compound, space group, system, functional, remark, result
NaSn5, P-421m, r2SCAN-optimized geometry, HSE06 hybrid DFT, -, ballistic conductance per unit area across the (001) plane 0.0309 ×10¹⁵ S/m²; ballistic conductance per unit area across the (100) plane 0.280 ×10¹⁵ S/m²; ballistic conductance per unit area across the (110) plane 0.326 ×10¹⁵ S/m²; ballistic conductance per unit area across the (101) plane 0.232 ×10¹⁵ S/m²; ballistic conductance per unit area across the (111) plane 0.294 ×10¹⁵ S/m²
"SiO2 etching in water (cluster Si(OH)2F-OSi(OH)3, Si-O bond broken by 2 HF)", -, "microsolvated by 3 additional H2O, c(preassociated etchant) = 1 mol/L, associative path", PBE0-D3(BJ)/SMD//B3LYP-D4, this method missed its lab check, "Gibbs free energy of association of the separated reactants into the reactant complex at 25 °C 12.8 kJ mol⁻¹; Gibbs energy of activation for TS1 measured from the separated reactants (Si-F formation and H transfer, 25 °C) 39.9 kJ mol⁻¹; relative free energy ΔG of the adduct IM1 at 25 °C (separated reactants taken as zero) 21.3 kJ mol⁻¹; ΔG of TS2 vs. separated reactants (H transfer, 25 °C) 38.7 kJ mol⁻¹; G_rel of intermediate 2 (adduct, 25 °C, reference: reactants at infinite separation) 39.0 kJ mol⁻¹; Gibbs free energy of the product complex relative to the separated reactants at 25 °C 5.7 kJ mol⁻¹"
elementary step Ni(CH2CHCH)* + * → Ni* + CH2CHCH* on Ni(111), -, -, rev-vdW-DF2, -, "Ni–C distance in the transition state, breaking bond 3.09 angstrom; magnitude of the TS imaginary frequency with the slab atoms held fixed 38 cm^-1; Bader charge on the adsorbate in the transition state (net) -0.49 e; ZPE(TS) − ZPE(reactant state) 0.00 eV"
amorphous InGaZnO4, -, O atom (of those within 4 Å) whose 1s level changes most at an O vacancy (charge 0), HSE06 on r2SCAN geometries, such values missed their lab check; a learned potential made the glass; some sites may ionize in a larger cell; some sites include a lasting rearrangement of the glass, "unsigned ¹⁷O QCC (C_Q), avg. of 64 sites 3.73 MHz; ¹⁷O C_Q magnitude (min of 64 sites) 0.90 MHz; unsigned ¹⁷O QCC (C_Q), max. over 64 sites 6.64 MHz; 1σ dispersion in the magnitude of C_Q (e²qQ/h) for ¹⁷O over 64 sites 1.31 MHz; absolute value of C_Q(¹⁷O), averaged over the 3 sites with 2 Ga + 1 Zn coordination 5.46 MHz; absolute value of C_Q(¹⁷O), averaged over the 6 sites with 1 Ga + 2 Zn coordination 4.06 MHz"
GaN held in the flat h-BN-type structure with 41.7% cation substitution by scandium arranged as complete [0001] columns, -, "Ga28Sc20N48 periodic cell, no epitaxial constraint, relaxed lattice", DFT-LDA, -, unit-cell dimension a 3.456 angstrom; unit-cell dimension along the c axis 4.466 angstrom
bixbyite diindium trioxide, Ia-3, "manganese dopant on an indium site, substitutional on Wyckoff site 24d with 6 oxygen atoms around it at a mean 2.19 Å, each species in equilibrium with its pure element", HSE06 hybrid DFT, a hybrid suits this metal reservoir poorly; not checked against measurements, ΔE_f(q = +2) with the Fermi energy at the VBM -2.34 eV
clean (111) surface of copper, -, "full inhibitor layer of N,N-dimethylaniline (bound by PhNMe2 → C8H10N* + ½ H2), supercell area 1.48 nm², surface density 2.0 molecules per nm²", rev-vdW-DF2//r2SCAN+rVV10, r2SCAN+rVV10 missed its lab check on layers' densities and losses; the full layer is unfavourable at 200 °C and 100 Pa; this layer may not form, mean ΔE_rxn per molecule -0.06 eV; reaction energy of putting back the most weakly held molecule -0.12 eV
F_O defect in a-In-Ga-Zn-O with a cation ratio of In:Ga:Zn = 1:3:6, -, "four-coordinate oxygen site, bonds of 2.12, 2.29 and 2.41 Å to In and 2.15 Å to Zn before the defect is introduced", HISS, a learned potential made the glass; not checked against measurements; one site in one model, (+/-) charge transition level below the CBM 0.02 eV
gas-phase reaction Zr(NMe2)4 + NH3 → Zr(NH2)(NMe2)3 + HNMe2, -, -, transition-state theory on CCSD(T)//PBE0-D3(BJ), not checked against measurements; the saddle lies below the separated products; the barrier from the reactants' complex may be much higher, log10 of the effective first-order rate constant in s⁻¹ for 100 Pa of coreactant at 200 °C 0.4; log10 of the effective first-order rate constant in s⁻¹ for 100 Pa of coreactant at 300 °C 0.7; log10 of the effective first-order rate constant in s⁻¹ for 100 Pa of coreactant at 400 °C 1.0
heavily N-doped 4H-SiC (P6_3mc) with 2.78% substitution on the C sublattice (1.3×10²¹ cm⁻³), -, "dopants: neutral and periodic, site: hexagonal, neighbors: 4 Si, lattice: undoped r2SCAN, site symmetry: 3m, SOC: off", r2SCAN meta-GGA, "not checked against measurements; another form is close in energy, and other methods may prefer it", "band velocity renormalization v/v_undoped at the Fermi surface (corrected for Brillouin-zone folding) 0.96; fraction of spectral weight remaining in the unfolded band at the Fermi surface (FS) 93 %; N-derived fraction of the band at the Fermi level E_F 2.4 %; site-projected band weight at the Fermi surface (replaced atom, before doping) 0.7 %"
one additional C atom incorporated in an amorphous Ti42Si8N50 matrix, -, "in one cell, at the highest saddle of the easiest endless path, with nearby atoms N 1.33, Ti 2.09, Ti 2.15, Ti 2.22 Å away", r2SCAN meta-GGA, "a learned potential made the glass; no mode is imaginary here, as the unstable one also moves the host", "C vibrational frequency (frozen host, lowest of three modes) 295 cm^-1; ν_2 of C (fixed host, ν_1 ≤ ν_2 ≤ ν_3) 532 cm^-1; vibrational frequency ν_max of C (highest of 3 modes, fixed host) 964 cm^-1"
isolated Cl⁰–Ru⁰ atom pair, -, "pair energy minus the sum of the isolated-atom energies, lowest state found", scalar-relativistic CCSD(T), not checked against measurements, energy relative to the separated atoms at R = 0.35 Å 3711.1 eV; energy relative to the separated atoms at R = 0.4 Å 2588.2 eV; energy relative to the separated atoms at R = 0.45 Å 1847.9 eV; energy relative to the separated atoms at R = 0.5 Å 1358.0 eV; energy relative to the separated atoms at R = 0.6 Å 781.0 eV; energy relative to the separated atoms at R = 0.7 Å 474.7 eV
amorphous In-Ga-O with In:Ga = 1:2, -, "O atom (bonded to 1 In and 2 Ga; 3.08 Å from the defect) at interstitial H (charge -1; as a hydroxyl; nearest metals Ga at 2.3 Å, Ga at 2.6 Å, Ga at 2.7 Å, In at 2.8 Å and Ga at 3.1 Å)", LAK on r2SCAN geometries, "such values missed their lab check; a learned potential made the glass; metals trap two of the electrons, and in HSE06 such forms are almost never as stable as charge +1; includes a lasting rearrangement of the glass", oxygen-17 quadrupolar coupling C_Q 4.72 MHz
monoclinic hafnium(IV) oxide, -, "phosphorus dopant on an oxygen site, on O bonded to 3 Hf at 2.08 Å on average, magnetization 0 μB per cell at charge +3 and 1 μB per cell at charge +2, not the lowest-energy form at charge +3", DD-r2SCAN, it has rearranged away from the named sites; one charge is never the lowest (negative U); such values missed their lab check, vertical emission energy for radiative electron capture at charge state +3 1.56 eV; vertical photoionization energy for electron emission from charge state +2 5.33 eV
adsorbed Ta((CH3)3CN) fragment on the Si-terminated (10-12) facet of TaSi2, -, -, rev-vdW-DF2, -, r(Ta–N) within the adsorbate 2.13 angstrom; r(C–N) within the adsorbate 1.51 angstrom
"fully strained Si0.75Ge0.25(001)-(2×1) on the Si lattice, H-covered, in-plane strain −1.0%", -, "reaction Ge2H6(g) + H* → GeH3* + GeH4(g) (exchange with a surface group; the molecule's Ge atom gives one of its own H atoms to the leaving group, and takes the surface's) at a surface Si atom, 2.36 nm² surface cell", r2SCAN+rVV10, one random arrangement of the alloy, Ge-Si bond length of the newly formed bond in the product 2.37 angstrom; Ge-H bond length of the newly formed bond in the product 1.53 angstrom
S vacancy near the a-Al2O3/monolayer-MoS2 interface, -, "1.5 Å into the monolayer MoS2 from interface 1, total charge 0, reaction: the S vacancy + H2 → 2 H on its cations", HISS, one path at one site in one model; a lower spin state wasn't relaxed; not checked against measurements, E_a (forward) 0.39 eV; barrier height for the reverse reaction 0.91 eV
diamond (carbon), -, "substitutional mercury, lowest-energy configuration for each charge state", r2SCAN meta-GGA, -, isotropic elastic dipole in charge state +1 with the Fermi level at the VBM (positive for lattice expansion) 47.1 eV
dissociation of adsorbed cyclo[C(C(C)(CH2))CCHC(CH2)CHCH] into cyclo[C(C(C)(CH2))CCC(CH2)CHCH]* and H* on Ru(10-15), -, -, harmonic transition-state theory on r2SCAN+rVV10//rev-vdW-DF2, the same calculation in rev-vdW-DF2 missed its lab check on barriers, "lg(k_fwd/s⁻¹) at 200 °C 9.7; lg(k_fwd/s⁻¹) at 300 °C 10.3; lg(k_fwd/s⁻¹) at 400 °C 10.8; log10 of the reverse rate coefficient in s⁻¹ per surface site at 300 °C, for unit coverages of the reacting species 6.9"
"Ga/Ta co-substituted Pca2₁ Hf0.5Zr0.5O2 (Ga on 6.25% of cation sites, Ta on 6.25% of cation sites)", -, "unstressed, disorder represented by a single Hf14Zr14Ga2Ta2O64 quasirandom cell", DFT-LDA, -, "mean static dielectric constant at fixed strain 23.4; ε_11^S (static, a = long axis) 20.1; strain-clamped static dielectric constant ε_bb 25.9; static relative permittivity ε_r along the polar c-axis at constant strain 24.2"
F in place of one Co atom 4.3 Å below the Co/Si-terminated CoSi(100) surface, -, -, rev-vdW-DF2, this method missed its lab check on pure metals; the clean slab may be magnetic, "E_sub (F from HF(g) − ½ H2(g), Co to FM bulk Co) 3.71 eV"
gas-phase reaction SiCl3(CH2CH2CH3) + B(OH)(OSiH3)2 → SiCl2(CH2CH2CH3)(OB(OSiH3)2) + HCl, -, second reactant: a molecular model of boron's hydroxyl; surface modeled: silica, ωB97M-V//ωB97X-D3(BJ), not checked against measurements, reaction enthalpy ΔH_r (298 K) -19.4 kJ mol⁻¹; reaction Gibbs energy Δ_rG at 100 °C and 1 bar -4.3 kJ mol⁻¹; reaction Gibbs energy Δ_rG at 200 °C and 1 bar 0.6 kJ mol⁻¹; reaction Gibbs energy Δ_rG at 300 °C and 1 bar 5.6 kJ mol⁻¹; reaction Gibbs energy Δ_rG at 400 °C and 1 bar 10.7 kJ mol⁻¹
"dissociative electron ionisation of an isolated PtOF molecule giving neutral PtF, O⁺ and 2 outgoing electrons", -, -, ωB97M-V//ωB97X-D3(BJ), not checked against measurements; a ground state's spin is unsure, 0 K thermochemical threshold energy 17.88 eV
anatase polymorph of TiO2 doped substitutionally with 1 Y (for Ti) and interstitially with 1 Li per 8 formula units, -, "lowest-energy configuration found, zero stress, space group P1", r2SCAN+rVV10, not checked against measurements; functionals give different space groups, effective coordination number (ECoN) of Ti 5.7; largest titanium shift from the ideal position 0.30 angstrom; largest oxygen shift from the ideal position 0.66 angstrom; mean lithium–ligand distance 1.931 angstrom; shortest Li bond length 1.898 angstrom; effective coordination number (ECoN) of Li 5